First-principles data

With PBE+D3(BJ), we obtain for 1T-HfS2 (P-3m1, No. 164) (-0.5% biaxial strain in the (0001) plane) a total energy per atom referenced to zero strain of 0.653 meV atom⁻¹ and an avg. in-plane stress (+ = tension) of -0.875 GPa.
Calculations on a freestanding sheet of MoWS4 (+1.6% uniaxial strain along a shortest lattice vector) with GFN1-xTB (tight binding) yield a total energy per atom referenced to zero strain of 2.234 meV atom⁻¹ and a 2D uniaxial stress σ (positive in tension) of 1.440 N/m.
Calculations on rhombohedral AlScO3 (R3c, No. 161) (+3% biaxial strain in the (0001) plane) with DFT-PBEsol yield a total energy per atom referenced to zero strain of 24.55 meV atom⁻¹ and an avg. in-plane stress (+ = tension) of 13.31 GPa.
Calculations on TiCu (P-6m2) (-2.4% biaxial strain in the (0001) plane) with EAM (force field) (remark: doubtful: it relaxed to a cell whose proportions differ from the given one's by over 8%) yield a total energy per atom referenced to zero strain of 11.66 meV atom⁻¹ and an avg. in-plane stress (+ = tension) of -5.440 GPa.
Calculations on Au3In5Sn3Sb (Amm2) (+1.5% biaxial strain in the (001) plane, other dimensions held) with MACE-MPA-0 (machine-learned potential) yield a total energy per atom referenced to zero strain of 3.709 meV atom⁻¹ and an avg. in-plane stress (+ = tension) of 1.384 GPa.
Calculations on SiGe3N4O2 (P1) (-0.8% uniaxial strain along [010]) with MACE-MPA-0+D3(BJ) (machine-learned potential) yield a total energy per atom referenced to zero strain of 0.352 meV atom⁻¹ and a uniaxial stress (tension positive) of -1.089 GPa.
With CHGNet 0.3.0+D3(BJ) (machine-learned potential), we obtain for diamond (C) (-1.5% biaxial strain in the (001) plane) a total energy per atom referenced to zero strain of 5.177 meV atom⁻¹ and an avg. in-plane stress (+ = tension) of -10.11 GPa.
With SevenNet-l3i5 (machine-learned potential), we obtain for monoclinic Nb2TaTi2N5 (C2/m, No. 12) (+1% biaxial strain in the (010) plane) a total energy per atom referenced to zero strain of 2.517 meV atom⁻¹ and an avg. in-plane stress (+ = tension) of 3.928 GPa.